First-principles data

r²SCAN shifted to the HSE06 gap gives NaH₅P₂O₆ (space group Cc) a zero-frequency electronic refractive index of 1.54, an ε_∞ of 2.38, a RI at 589 nm of 1.55, a static electronic birefringence of 0.013, a birefringence Δn at 589 nm of 0.014 and an Abbe value of 74.